Simulation summary

GFN1-xTB (tight binding) gives rhombohedral Ge$_3$Si$_5$ (R3m) an average volume per atom of 22.8 Å^3/atom.

HSE gives Sc6BN7 (C2/m) (remark: doubtful: the step to a band edge, which was taken from another method's bands, may not hold here) a calculated band-gap energy of 1.04 eV.

HSE06@PBE gives trigonal AlGaPSb (P3m1) a calculated lowest direct band-gap energy E$_{dir}$ of 0.949 eV.

GGA-PBE predicts that cubic Fe$_4$ZrSr (F-43m) (remark: doubtful) has a Fermi-level density of states of 1.219 states/eV per atom and a DOS spin polarization near E$_F$ of -70.07 %.

DFT-LDA gives Y2Sc3N5 (R-3m) (+0.5% biaxial strain in the (0001) plane) a strain perpendicular to the (0001) plane of -0.259 %.

DFT-LDA gives CrMnSi2 (Pmn21) (on the lattice of TiMnSi2) a largest atomic spin magnetic moment of 1.528 μB.

GGA-PBEsol gives trigonal W$_3$VCN$_3$ (P3m1) an average volume per atom of 9.8 Å^3/atom.

MS2 predicts that CrB-type YSi (Cmcm) (+1.2% biaxial strain in the (100) plane) has a calculated band-gap energy of 0.00 eV. In the lab, unstrained YSi (Cmcm) shows a band gap of 0 eV (metallic, no gap).